- Sm$_3$AuO$_6$ (P-1): r²SCAN formation enthalpy -2.92 eV atom⁻¹
- Tl$_2$UO$_4$ (Pbam): r²SCAN formation enthalpy -2.25 eV atom⁻¹
- H$_4$POBr (Cm): r2SCAN+D4 formation enthalpy -0.50 eV atom⁻¹
- L21 Rh$_2$MnAl: r²SCAN formation enthalpy -0.85 eV atom⁻¹